Calculations on rhombohedral rubidium gold iodide (Rb2AuI) (R-3m) with GAM (remark: doubtful) yield a hole mass (harmonic mean over directions) of 3.118 m_e.